Calculated properties

compound & case & theory & remark & result \\
\hline
α-Ti₂Be₁₇ & r²SCAN geometry & LAK + Boltzmann transport with a constant mean free path & not checked against measurements & transverse orbital magnetoresistance Δρ/ρ at Bλ = 100 T nm (averaged over three axes) 2.9 %; transverse orbital magnetoresistance Δρ/ρ at Bλ = 1000 T nm (averaged over three axes) 58 %; longitudinal orbital MR (three-axis average, field × mean free path = 100 T nm) 1.5 %; longitudinal orbital MR (three-axis average, field × mean free path = 1000 T nm) 27 % \\
hydroxylated m-ZrO₂(-111) (4.5 bridging OH nm⁻²) after exchange of 4.5 OH nm⁻² for Br & reaction OH(surface) + HBr(g) → Br(surface) + H2O(g), 1.33 nm² surface cell & r²SCAN+rVV10 & not checked against measurements & coverage-averaged reaction energy, 0 → this coverage -0.38 eV; coverage-averaged reaction energy, 3.0 nm⁻² → this coverage -0.05 eV \\
Si(100)-(2×1), with one F on each dimer atom & Xe atom (no bond to the surface) of reacted XeF2 (split into Xe (with no bond to the surface) and 2 × F (on Si)), coverage 0.85 per nm² & PBEsol ΔSCF on r²SCAN+rVV10 geometries & not checked against measurements; other products may be lower & Xe 3d5/2 BE shift from Xe with 2 bonded F neighbors in XeF₂ vapor -3.95 eV \\
SiO₂/4H-SiC stack with (0001) and (000-1) interfaces (model 4) & Si atom (bonded to 4 C at 1.78 to 1.92 Å; 1.8 Å from the defect's centre; 1.4 Å into the 4H-SiC from the interface at the C face (000-1) of 4H-SiC) at a C dangling bond (backed by three Si) (charge -1; 0.9 Å into the 4H-SiC from the interface at the C face (000-1) of 4H-SiC) in a stack & HSE06 ΔSCF & atoms' shifts narrowly missed their lab check; one small model of the interface; the frozen core made Si's shifts 12% too large in test molecules & Si 2p core-level shift relative to the mean binding energy inside defect-free 4H-SiC -1.12 eV \\